First-principles data

## Zn4OTeS2 [P-42m]
r²SCAN results
CBM effective mass: 0.13 mₑ

## GaAl2B2P5 [No. 44]
BEEF-vdW results
CBM effective mass: 0.39 mₑ

## RbRhS2 [No. 160]
r²SCAN results
CBM effective mass: 0.46 mₑ

## TiSi3C4 [No. 25]
LDA results
remark: doubtful
CBM effective mass: 0.49 mₑ